compound  case  method  remark  result
Mo (110), bare  reaction [O]* + Mo(CO)6 → [O]Mo(CO)5* + CO at a full inhibitor layer of butanoic acid (bound by nPrCOOH → C4H7O* + O* + ½ H2; 3.9 per nm²), 1.54 nm² periodic slab model  rev-vdW-DF2//r2SCAN+rVV10  not checked against measurements  reaction energy before product desorption, relative to the separated reactants 0.97 eV
InP(110) clean surface  reaction Zn (adatom) + In (top layer) → Zn (top layer) + In (adatom) (an adatom's exchange into the top layer), 1.47 nm² simulation cell  r2SCAN+rVV10  not checked against measurements  reaction energy, E(products) − E(reactants) -0.39 eV
Ru(0001) with 1.0 Br/nm² on the terrace  etch step *Ru + *Br → RuBr(g) (the Ru is an adatom, and takes Br from the terrace), in-plane supercell area: 1.01 nm2  RPBE//r2SCAN+rVV10  not checked against measurements; the open-shell product is less sure  E_rxn to the isolated products 4.54 eV; energy to desorb the gaseous product from its lowest-energy adsorbed form found 4.70 eV
a-ZrSiO4  reaction Zr-O + H2O → Zr-OH + H-O of one molecule with one Zr-O bond, one typical site with d(Zr–O) = 2.23 Å, CN(attacked Zr) = 7 O, CN(leaving O) = 4 Zr, ∠Zr–O–Zr = 97°, 109° and 140° to this bond  r2SCAN+rVV10  this method missed its lab check on reaction energies; a learned potential made the glass; other bonds change too; the search is unsure in glasses with a metal; the attacked bond doesn't fully break  energy of the product minus that of the free molecule plus the empty glass 0.70 eV
elementary step SiFI* → SiI* + F* at the Ni/Si-terminated (111) surface of NiSi  -  optB88-vdW//rev-vdW-DF2  not checked against measurements; the surface itself rearranges; an adsorbate has partly split  energy of reaction with all species adsorbed separately -0.74 eV
elementary step AlH2Cl* → AlHCl* + H* at the Al/Rh-terminated (110) surface of RhAl  -  optB88-vdW//rev-vdW-DF2  this method puts whole depositions too far uphill; a bond is so stretched that an adsorbate may be little more than its pieces  energy of reaction with all species adsorbed separately -0.16 eV
amorphous SiO2 with 4.1 OH/nm²  reaction [C4H10O2Si]H* + MoCl5 → [C4H10O2Si]MoCl4* + HCl at a full inhibitor layer of butyltrihydroxysilane (bound by Si(nBu)(OH)3 + H* → SiC4H11O2* + H2O; 2.8 per nm²), 1.45 nm² periodic slab model  optB88-vdW//r2SCAN+rVV10  not checked against measurements; one patch of a glass that a learned potential made; the separated products may be too high; the slab has a lower form  net reaction energy with reactants and products at infinite separation -0.34 eV
elementary step CCHCHCHC* → CHCHCHC* + C* over Rh(111) in the presence of 4.0 preadsorbed N* per nm²  periodic surface cell of 1.01 square nanometres  rev-vdW-DF2  not checked against measurements; the layer rearranges into a higher form than its reference, and a lower one may exist  energy of reaction with all species adsorbed separately 0.99 eV